Computed values

C-type yttrium oxide, F_O-Hf_Y, Y site (6 × O, 2.25–2.33 Å), q = 0 | r²SCAN (remark: such values missed their lab check, which had only other elements) | initial-state Y 3d core-level binding energy shift relative to the pristine crystal for an atom 2.1 Å from the defect center 0.20 eV | initial-state Y 3d core-level binding energy shift relative to the pristine crystal for an atom 2.4 Å from the defect center 0.19 eV | initial-state Y 3d core-level binding energy shift relative to the pristine crystal for an atom 2.9 Å from the defect center 0.09 eV | initial-state Y 3d core-level binding energy shift relative to the pristine crystal for an atom 3.7 Å from the defect center 0.14 eV | initial-state Y 3d core-level binding energy shift relative to the pristine crystal for an atom 4.5 Å from the defect center 0.11 eV